DFT-r2SCAN gives Ti₂MnIr [No. 123] a resistivity times mean free path along worst axis of 25.0 ×10⁻¹⁶ Ω m².
r²SCAN+rVV10 predicts that Ba₂AgSb [No. 38] has a resistivity times mean free path along worst axis of 570 ×10⁻¹⁶ Ω m².
DFT-r2SCAN gives ScMg₁₂ [No. 139] a resistivity times mean free path along worst axis of 20.4 ×10⁻¹⁶ Ω m².
DFT-r2SCAN gives MnNi₂Pd₈ [No. 12] a resistivity times mean free path along worst axis of 15.4 ×10⁻¹⁶ Ω m² and a spin polarisation of current of 63 %.
DFT-r2SCAN predicts that Mg₃Pd₂Ag₃ [No. 189] has a resistivity times mean free path along worst axis of 12.9 ×10⁻¹⁶ Ω m².
DFT-r2SCAN predicts that SrPdAl [No. 57] has a resistivity times mean free path along worst axis of 59.4 ×10⁻¹⁶ Ω m².
DFT-r2SCAN predicts that Ba₂Zn₂Ga [No. 12] has a resistivity times mean free path along worst axis of 31.3 ×10⁻¹⁶ Ω m² and a spin polarisation of current of 8 %.
DFT-r2SCAN predicts that TaNb₂B₆ [No. 191] has a resistivity times mean free path along worst axis of 6.52 ×10⁻¹⁶ Ω m².
DFT-r2SCAN gives Y4Cu3Au [Pmm2] a resistivity times mean free path along worst axis of 23.3 ×10⁻¹⁶ Ω m².
r²SCAN+rVV10 predicts that Sr₃CaLa₂Te₆ [No. 12] has a resistivity times mean free path along worst axis of 42.4 ×10⁻¹⁶ Ω m².
DFT-r2SCAN predicts that MgZn₂Ga₆ [No. 15] has a resistivity times mean free path along worst axis of 23.6 ×10⁻¹⁶ Ω m².
DFT-r2SCAN gives Pd2Ag3Au4 [C2/m] a resistivity times mean free path along worst axis of 14.7 ×10⁻¹⁶ Ω m².
DFT-r2SCAN predicts that TiCoAl₂ [No. 123] has a resistivity times mean free path along worst axis of 20.6 ×10⁻¹⁶ Ω m².
DFT-r2SCAN gives Tb₈Rh₅C₁₂ [No. 12] a resistivity times mean free path along worst axis of 61.0 ×10⁻¹⁶ Ω m².
DFT-r2SCAN predicts that Fe2P-type Ni₂P has a resistivity times mean free path along worst axis of 13.4 ×10⁻¹⁶ Ω m².
DFT-r2SCAN predicts that MgNiCu₁₄ [No. 38] has a resistivity times mean free path along worst axis of 13.6 ×10⁻¹⁶ Ω m².
DFT-r2SCAN gives NiAu₆Zn₂ [No. 12] a resistivity times mean free path along worst axis of 20.6 ×10⁻¹⁶ Ω m².
DFT-r2SCAN gives V₅Al₂C₃ [No. 166] a resistivity times mean free path along worst axis of 69.1 ×10⁻¹⁶ Ω m².
DFT-r2SCAN predicts that Y5Pd2Sb [I4/mcm] has a resistivity times mean free path along worst axis of 37.1 ×10⁻¹⁶ Ω m².
DFT-r2SCAN gives Cu₆ZnGe [No. 187] a resistivity times mean free path along worst axis of 10.8 ×10⁻¹⁶ Ω m².
DFT-r2SCAN gives WMo₂Ru₅ [No. 42] a resistivity times mean free path along worst axis of 12.2 ×10⁻¹⁶ Ω m².
DFT-r2SCAN predicts that Ag₂Au₆Ge [No. 65] has a resistivity times mean free path along worst axis of 15.9 ×10⁻¹⁶ Ω m².
DFT-r2SCAN predicts that Rh₄PdGa₃ [No. 123] has a resistivity times mean free path along worst axis of 16.7 ×10⁻¹⁶ Ω m² and a spin polarisation of current of 5 %.
r²SCAN+rVV10 gives La₂TeS [No. 166] a resistivity times mean free path along worst axis of 127 ×10⁻¹⁶ Ω m².
r²SCAN+rVV10 gives La₄AgTe₃ [No. 13] a resistivity times mean free path along worst axis of 50.2 ×10⁻¹⁶ Ω m².
r²SCAN+rVV10 gives Ag₂AsTeS₄ [No. 1] a resistivity times mean free path along worst axis of 428 ×10⁻¹⁶ Ω m².
DFT-r2SCAN predicts that La₅Pd₂Ge [No. 140] has a resistivity times mean free path along worst axis of 52.2 ×10⁻¹⁶ Ω m² and a spin polarisation of current of 4 %.
DFT-r2SCAN predicts that Y2Pd5Pt [Pbam] has a resistivity times mean free path along worst axis of 17.0 ×10⁻¹⁶ Ω m².
DFT-r2SCAN gives Ta₃V₂Ge₃ [No. 193] a resistivity times mean free path along worst axis of 30.9 ×10⁻¹⁶ Ω m².
DFT-r2SCAN gives HfMnZn₁₁ [No. 12] a resistivity times mean free path along worst axis of 40.1 ×10⁻¹⁶ Ω m².
DFT-r2SCAN gives Tl₂Pb₂OsO₆ [No. 12] a resistivity times mean free path along worst axis of 122 ×10⁻¹⁶ Ω m² and a spin polarisation of current of 100 %.
DFT-r2SCAN gives SrPdPt₂Ga₄ [No. 166] a resistivity times mean free path along worst axis of 56.5 ×10⁻¹⁶ Ω m².